Computed values

r2SCAN meta-GGA run on interstitial H in amorphous Sn-Zn-O with an Sn/Zn atomic ratio of 1/1 (remark: a learned potential made the glass; not checked against measurements; some of its traps are shallow in r2SCAN, and may ionise in a larger cell) finished: between-site standard deviation of E_OH − E_hydride (charge state -1, OH adjacent to two trapped electrons) = 0.27 eV
HSE06 hybrid DFT run on H_i defect in amorphous In-Sn-Zn oxide, cation ratio In:Sn:Zn = 4:1:1 (remark: a learned potential made the glass; not checked against measurements; some of its traps are shallow in r2SCAN, and may ionise in a larger cell) finished: between-site standard deviation of E_OH − E_hydride (charge state -1, OH adjacent to two trapped electrons) = 0.54 eV